First-principles data

V3RuCo2Si3 (Imm2, orthorhombic) (+2.4% equibiaxial strain in (001), other strain components zero) was studied in PW91, where its DOS near E_F (about ±0.2 eV) equals 0.545 states/eV per atom.
Within PBE, Rb4VS4 (P-43m, cubic) ((110)-plane biaxial strain: +2%) is found to have a DOS near E_F (about ±0.2 eV) of 0.584 states/eV per atom, a spin polarization P close to the Fermi level of 100 %, a largest single-site spin moment (m_max) of 0.959 Bohr magnetons, a total energy per atom referenced to zero strain of 1.672 meV/atom and a ⟨σ_∥⟩ (tension positive) of 0.411 GPa.
Within PBEsol, TaRu2Ag (Fm-3m, cubic) (external pressure of 10 GPa) is found to have a DOS near E_F (about ±0.2 eV) of 1.245 states/eV per atom and a mean magnitude of the group velocity on the Fermi surface of 3.233 10⁵ m/s.
MgBi2 (P6/mmm, hexagonal) was studied in PBE+D3 (remark: doubtful), where its DOS near E_F (about ±0.2 eV) equals 0.612 states/eV per atom and its mean magnitude of the group velocity on the Fermi surface equals 8.610 10⁵ m/s.
Within PBE, AgAl (R-3m) (+2.4% uniaxial strain along [0001]) is found to have a DOS near E_F (about ±0.2 eV) of 0.334 states/eV per atom, a mean magnitude of the group velocity on the Fermi surface of 10.10 10⁵ m/s, a total energy per atom referenced to zero strain of 4.255 meV/atom and a σ (uniaxial, tension positive) of 3.180 GPa.
Within PBEsol, BP2N (Pmm2, orthorhombic) is found to have a DOS near E_F (about ±0.2 eV) of 0.201 states/eV per atom and a mean magnitude of the group velocity on the Fermi surface of 6.330 10⁵ m/s.
B2 ScMg was studied in LDA, where its DOS near E_F (about ±0.2 eV) equals 1.252 states/eV per atom and its mean magnitude of the group velocity on the Fermi surface equals 3.070 10⁵ m/s.
Within PBE, A15 Ti3Hg (Pm-3n, cubic) is found to have a DOS near E_F (about ±0.2 eV) of 0.874 states/eV per atom.
Within LAK, CoAg (P6_3/mmc, hexagonal) is found to have a DOS near E_F (about ±0.2 eV) of 0.429 states/eV per atom, a mean magnitude of the group velocity on the Fermi surface of 6.120 10⁵ m/s, a spin polarization P close to the Fermi level of -43.34 % and a largest single-site spin moment (m_max) of 2.024 Bohr magnetons.
W2CoAg (Pmmm, orthorhombic) (in the Ru2CoAg lattice) was studied in LAK, where its DOS near E_F (about ±0.2 eV) equals 0.525 states/eV per atom, its mean magnitude of the group velocity on the Fermi surface equals 4.302 10⁵ m/s, its spin polarization P close to the Fermi level equals 6.87 % and its largest single-site spin moment (m_max) equals 1.558 Bohr magnetons.
Within LDA, Li2InN (Cmcm) (remark: doubtful: it relaxed to a cell whose proportions differ from the given one's by over 8%) is found to have a DOS near E_F (about ±0.2 eV) of 0.190 states/eV per atom.
TaC (P63/mmc) (at 3 GPa) was studied in PBE, where its DOS near E_F (about ±0.2 eV) equals 0.408 states/eV per atom.